First-principles data

compound & system & method & remark & formation energy (charge +1) [eV] \\
\hline
substitutional N at the O site in low-density amorphous InGaZnO$_{4}$ (ρ = 4.75 g/cm³) & in place of an O atom that was bonded to Ga at 1.83 and 1.85 Å and Zn at 1.90 Å, Fermi level at the bottom of the conduction band, with 1/2 N$_{2}$ and 1/2 O$_{2}$ as references & DD-PBE0 & a learned potential made the glass; not checked against measurements, and a related check on crystals missed; one site in one model; includes a lasting rearrangement of the glass & 6.90 \\